DFT results

Crystal & Case & Functional & Remark & Result \\
\hline
free-standing (101) slab of tetragonal (P42/nmc) Hf0.5Zr0.5O2 with 6 cation layers & indexed on a 3.6 × 3.6 × 5.2 Å cell, Hf and Zr in alternate planes, with 2 H2O taken up on each face, doped with 1 La for Hf and 1 interstitial H per 45 Å² cell, dopants in the second cation layer at the face with the higher vacuum level before doping & LDA on r2SCAN+rVV10 geometries & not checked against measurements & solution energy (taking up hexagonal La2O3 and H2O and giving off monoclinic HfO2) -0.461 eV per La \\
Pca2_1 ZrO2 (010) slab in vacuum (6 cation layers) & polar axis c, 2×1 cell, bare, doped with 2 La for Zr and 1 O vacancy per 54 Å² cell, dopants in the second cation layer & r2SCAN on r2SCAN+rVV10 geometries & not checked against measurements & solution energy (taking up hexagonal La2O3 and giving off monoclinic ZrO2) -0.030 eV per La; change on doping in the vacuum-level step (face near the dopants minus far face) -0.66 eV \\
vacuum-separated HfO2 (-111) slab containing 6 cation layers and constructed from the monoclinic structure (space group P21/c) & with 2 H2O taken up on each face, doped with 2 La for Hf and 1 O vacancy per 44 Å² cell, dopants in the second cation layer & r2SCAN on r2SCAN+rVV10 geometries & not checked against measurements & solution energy (taking up hexagonal La2O3 and giving off monoclinic HfO2) 0.923 eV per La \\